Within r2SCAN, HfO (hafnium monoxide) (P-62m) is found to have a density ρ of 12.98 g/cm^3, a formation energy ΔEcp relative to the most competing phases of 80 meV/atom, an E_coh of 7.39 eV atom⁻¹ and an electronic density of states at the Fermi level N(EF) of 0.01 per eV per atom.